{"formula": "α-cristobalite SiO2(101) with 4.9 single silanols per nm²", "case": "N atom (in C4H12NOSi; bonded to 2 C and Si; accepting an H bond from O) of the adsorbed product of the step O-SiMe2(NMe2)* + N2O → O-SiMe(NMe2)(OMe)* + N2 (earlier: SiMe2(NMe2)2 binds at O-H and loses NMe2 as HNMe2), coverage 0.61 per nm²", "xc": "PBEsol ΔSCF on r²SCAN+rVV10 geometries", "remark": "its lab check passed, but had no case like this; the product may have lower forms", "N 1s core ionization energy (relative to the vacuum level of the surface with no adsorbate, calibrated using one experimental peak) [eV]": 404.82}
{"formula": "an O vacancy near the interface of amorphous HfO2 on amorphous SiO2", "case": "3.1 Å into the amorphous SiO2 from interface 1, at a site bonded to 2 Si", "xc": "HSE06", "remark": "one site in one model", "integrated spin density in charge state -2 [μB]": 0.00, "shortest Si-Si distance across the vacancy in charge state -2 [Å]": 3.19}
{"formula": "gas-phase electron-impact dissociative ionization SbCl2(SH) + e⁻ → SH⁺ + SbCl2 + 2e⁻", "xc": "CCSD(T)//ωB97X-D3(BJ)", "remark": "not checked against measurements", "thermochemical reaction threshold ΔE(0 K) [eV]": 12.91}
{"formula": "gaseous Sn(acac)", "case": "name: (acetylacetonato)tin", "xc": "CCSD(T)//ωB97X-D3(BJ)", "remark": "not checked against measurements", "IP_vert [eV]": 5.81, "AIE [eV]": 5.61, "EA (vertical) [eV]": 0.07}
{"formula": "stepped Ru(10-15) with one Ru atom at a depth of 3.9 Å replaced by W", "xc": "RPBE on rescaled rev-vdW-DF2 geometries", "remark": "the same calculation in rev-vdW-DF2 missed its lab check on pure metals", "substitution energy of W for Ru relative to bulk W and bulk Ru [eV]": -0.34}
{"formula": "amorphous In-Ga oxide (In:Ga = 1:2)", "case": "O atom (of those within 4 Å) whose 1s level changes most at an O vacancy holding one H (charge -1; with two electrons trapped on metals)", "xc": "LAK on r²SCAN geometries", "remark": "such values missed their lab check; a learned potential made the glass; some sites may ionize in a larger cell; most sites are probably less stable than at charge +1", "unsigned ¹⁷O QCC (C_Q), avg. of 5 sites [MHz]": 4.34, "¹⁷O C_Q magnitude (min of 5 sites) [MHz]": 2.59, "greatest magnitude of C_Q = e²qQ/h for ¹⁷O among 5 sites [MHz]": 5.85, "site-to-site variation in the absolute ¹⁷O quadrupole coupling constant C_Q (1σ, 5 sites) [MHz]": 1.30}
{"formula": "an antiparallel bilayer of MoSe2 on WSe2 in AbA BaB stacking", "case": "sites lettered from the bottom, anions in capitals, strained to a common lattice", "xc": "LDA", "remark": "not checked against measurements", "energy of the valence band top measured from the vacuum level above [eV]": -5.294, "CB edge position vs. top vacuum level [eV]": -4.137}
{"formula": "vapor-phase conversion of TiBr4 and SiH2Cl2 into TiBr3Cl and SiH2BrCl by exchange of ligands", "xc": "r²SCAN-D4//ωB97X-D3(BJ)", "remark": "not checked against measurements", "enthalpy barrier at 298 K with respect to the free reactants on the singlet potential energy surface [kJ/mol]": 101.6}
{"formula": "gas-phase dissociative ionization e⁻ + SeH(tBu) → SeH + tBu⁺ + 2 e⁻", "xc": "ωB97M-V//ωB97X-D3(BJ)", "remark": "not checked against measurements", "thermochemical reaction threshold ΔE(0 K) [eV]": 9.09}
{"formula": "the gas-phase dissociation BHFCl⁺ → BHF⁺ + Cl", "xc": "ωB97M-V//ωB97X-D3(BJ)", "remark": "not checked against measurements", "ΔE_diss(0 K) [eV]": 1.29}
{"formula": "defect-free Si-O bonding site near the interface of an a-SiO2 film on a-InGaZnO4 (model 2)", "case": "0.8 Å into the amorphous SiO2 from interface 2, total charge 0, reaction: Si-O + H2O → Si-OH + H-O", "xc": "RPBE", "remark": "one path at one site in one model; an end point may not be fully relaxed; the path dips below its end; not checked against measurements", "FS energy referenced to the separated reactants, neutral site and gas-phase H2O [eV]": 1.45}
{"formula": "gas-phase dissociative ionization e⁻ + PH(tBu) → P(tBu) + H⁺ + 2 e⁻", "xc": "PBE0-D3(BJ)//ωB97X-D3(BJ)", "remark": "not checked against measurements", "thermochemical reaction threshold ΔE(0 K) [eV]": 16.78}
{"formula": "interstitial O in a stack of amorphous SiO2 between Pt(111) electrodes", "case": "3.9 Å inside the electrode from interface 1, 9.9×10¹³ per cm²", "xc": "PBEsol", "remark": "one site in one model", "QTAIM atomic charge of O [e]": -0.76}
{"formula": "the gas-phase dissociative electron attachment e⁻ + AuMe(PH3) → Au(PH3) + CH3⁻", "xc": "r²SCAN-D4//ωB97X-D3(BJ)", "remark": "not checked against measurements", "thermochemical reaction threshold ΔE(0 K) [eV]": 3.17}
{"formula": "gaseous SiMe(OH)", "case": "name: hydroxo(methyl)silicon", "xc": "PBE0-D3(BJ)//ωB97X-D3(BJ)", "remark": "not checked against measurements; more diffuse functions might bind the anion more; the ion is at best metastable", "adiabatic electron affinity E_ea [eV]": 0.15, "anion VDE [eV]": 0.25}
{"formula": "Al3Zr", "sg": "I4/mmm", "case": "off-center F on Al's site, the 4c Al site, D023 structure", "xc": "r²SCAN", "remark": "not checked against measurements", "formation energy above that of the most favorable F site, at the Al-rich extreme where the formation energy of a native defect falls to zero [eV]": 2.51, "formation energy above that of the most favorable F site, at the Zr-rich extreme where the formation energy of a native defect falls to zero [eV]": 0.27, "formation energy relative to the most stable F site, at the midpoint of the chemical potential range [eV]": 0.74}
{"formula": "a free-standing (001) film of 6 cation layers cut from monoclinic (P21/c) ZrO2", "case": "with 3 H2O taken up on each face per 27 Å² cell", "xc": "r²SCAN+rVV10", "remark": "not checked against measurements; some molecules are loosely bound and turn easily; sensitive to the arrangement of H", "effective coordination number in cation layer 1, counted from the surface with the higher vacuum level": 6.6, "effective coordination number in cation layer 2, counted from the surface with the higher vacuum level": 6.7, "effective coordination number in cation layer 3, counted from the surface with the higher vacuum level": 6.7, "effective coordination number in cation layer 4, counted from the surface with the higher vacuum level": 6.8, "effective coordination number in cation layer 5, counted from the surface with the higher vacuum level": 6.7, "effective coordination number in cation layer 6, counted from the surface with the higher vacuum level": 7.1}
{"formula": "vacancy-compensated Sc-doped HfO2 (monoclinic, P21/c) with 12.5% Sc on cation sites and 3.12% vacancies on O sites", "case": "stress-free, one quasi-random Hf28Sc4O62 cell", "xc": "r²SCAN+rVV10", "average clamped static dielectric constant": 16.8, "smallest principal static relative permittivity, strain-clamped": 14.4, "intermediate principal component of the static permittivity tensor (clamped)": 17.5, "greatest principal value of the static relative permittivity tensor at zero strain change": 18.4}
{"formula": "YAl3N4", "sg": "Cm", "case": "Si on Y's site, an ordered alloy, with the pure elements as reservoirs", "xc": "r²SCAN with HSE06 band edges", "remark": "not checked against measurements", "defect formation enthalpy with the Fermi energy at midgap [eV]": -1.55, "equilibrium charge state for a mid-gap Fermi level [e]": 1}
{"formula": "low-density non-crystalline InGaZnO4 (mass density 5.53 g/cm³)", "case": "O atom (bonded to 2 In and 1 Ga; 1.93 Å from the defect) at an O vacancy (charge 0; the missing O was bonded to 2 In and 1 Ga; nearest metals Ga at 1.2 Å, In at 1.8 Å, In at 2.6 Å, Ga at 3.3 Å and Zn at 3.6 Å)", "xc": "LAK on r²SCAN geometries", "remark": "such values missed their lab check; a learned potential made the glass", "C_Q(¹⁷O) [MHz]": 5.14}
{"formula": "MeC(NMe)2 adsorbed on the Co/Si-terminated CoSi(100) surface", "case": "1.17 nm² cell, Me-amd: N,N'-dimethylacetamidinate", "xc": "rev-vdW-DF2", "Φ at 3.4 adsorbates per nm² [eV]": 2.47, "mean Bader partial charge summed over each adsorbate, at 3.4 adsorbates per square nanometer [e]": -0.73}
{"formula": "OH-covered wurtzite CoO(0001) (5.7 bridging OH/nm²) as a model for the native oxide on Co", "case": "reaction MoCl5 → MoCl4* + Cl* at a full inhibitor layer of acetic acid (bound by AcOH + OH* → C2H3O2* + H2O; 5.7 per nm²), less one molecule per cell,, 1.40 nm² cell, gas at 10 Pa", "xc": "transition-state theory on optB88-vdW//r²SCAN+rVV10", "remark": "not checked against measurements; from a constrained structure, not a true saddle; its electronic state is in doubt; the rate leaves out the wait in a deeper state, so may be far too fast; the top may be a constrained point on the way into the layer; this method nearly closes the oxide's gap; with estimated vibrations", "Arrhenius activation energy for reaction from the adsorbed state (400 °C) [eV]": 0.48, "log10[k(400 °C)/s⁻¹] for the adsorbed precursor state reacting": 9.6, "log10 of the probability of reaction per gas-surface collision at 400 °C": 0.0}
{"formula": "w-AlN with 25% B on the cation sublattice, ordered as complete columns parallel to c", "case": "stress-free, Al36B12N48 cell, single domain", "xc": "PBEsol", "remark": "the same calculation in r2SCAN+rVV10 missed its lab check", "d33 [pm/V]": 5.5, "d31 [pm/V]": -2.1, "d15 [pm/V]": -1.5, "film piezoelectric modulus d33,f under substrate clamping, along c [pm/V]": 3.98}
{"formula": "reaction Ti(NH2)CpCl2* → Ti(NH2)CpCl* + Cl* on N/Ti-terminated TiN(100)", "xc": "harmonic transition-state theory on rev-vdW-DF2", "remark": "this method missed its lab check on barriers", "log10(k_1/s⁻¹), forward step, T = 200 °C": 11.1, "log10(k_1/s⁻¹), forward step, T = 300 °C": 11.4, "log10(k_1/s⁻¹), forward step, T = 400 °C": 11.6, "log10 of the site-normalized backward rate constant in s⁻¹ at unit coverages, 300 °C": 8.7}
{"formula": "isolated neutral Si–Kr atom pair", "case": "lowest electronic state found, head-on collision, by centre-of-mass energy", "xc": "scalar-relativistic ωB97M-V", "remark": "not checked against measurements", "r_min at 1 eV [Å]": 2.206, "r_min at 3 eV [Å]": 1.930, "r_min at 10 eV [Å]": 1.617, "r_min at 30 eV [Å]": 1.335, "r_min at 100 eV [Å]": 1.017, "r_min at 300 eV [Å]": 0.736}
{"formula": "Hf0.5Zr0.5O2:Mg (Pca2₁, 3.12% cation-site substitution, 1.56% of O sites vacant for charge balance)", "case": "(001) film at -2% biaxial strain, one quasi-random Zr16Hf15MgO63 cell, uniform polarization reversal through the tetragonal structure", "xc": "PBEsol", "remark": "not checked against measurements", "energy barrier to polarisation reversal, ΔE_b [meV per formula unit]": 47.3, "energy offset of the reversed-polarization state from the starting state, without dopant migration [meV per formula unit]": 11.5, "spontaneous polarisation along c, taken as half the switched charge [μC cm⁻²]": 55.9}
{"formula": "Cu(111) (clean surface)", "case": "reaction BuNH2 → C4H10N* + H* (by N-H scission; BuNH2 = butylamine), 0.88 nm² cell", "xc": "r²SCAN+rVV10", "net Bader charge of the reacting N atom at the TS [e]": -1.05, "net Bader charge of the reacting H atom at the TS [e]": -0.04}
{"formula": "electron-impact dissociative attachment of LuH3 gas forming LuH2 and H⁻", "xc": "B2GP-PLYP-D3(BJ)//ωB97X-D3(BJ)", "remark": "not checked against measurements", "thermochemical reaction threshold ΔE(0 K) [eV]": 2.44}
{"formula": "electron-impact dissociative attachment of GeHI2 gas forming GeI2 and H⁻", "xc": "r²SCAN-D4//ωB97X-D3(BJ)", "remark": "not checked against measurements", "thermochemical reaction threshold ΔE(0 K) [eV]": 0.91}
{"formula": "RhSi", "sg": "Pnma", "case": "rhodium self-interstitial", "xc": "r²SCAN", "remark": "not checked against measurements", "pressure derivative of the migration enthalpy, ∂H_m/∂p, for hops along b [Å^3]": -1.1, "Vineyard attempt frequency along b [THz]": 5.4, "magnitude of the imaginary frequency at the saddle point along b [THz]": 2.0}
{"formula": "gas-phase dissociation Mo(O)EtCl⁺ → MoOCl⁺ + C2H5", "xc": "ωB97M-V//ωB97X-D3(BJ)", "remark": "not checked against measurements", "ΔE_diss(0 K) [eV]": 3.32}
{"formula": "isolated neutral K–Xe atom pair", "case": "lowest electronic state found, positive if the Xe end is positive", "xc": "scalar-relativistic r²SCAN", "permanent dipole moment (PDM) at R = 0.25 Å [D]": 1.90, "permanent dipole moment (PDM) at R = 0.3 Å [D]": 0.67, "permanent dipole moment (PDM) at R = 0.35 Å [D]": 1.22, "permanent dipole moment (PDM) at R = 0.4 Å [D]": -0.95, "permanent dipole moment (PDM) at R = 0.45 Å [D]": -5.01, "permanent dipole moment (PDM) at R = 0.5 Å [D]": -5.35}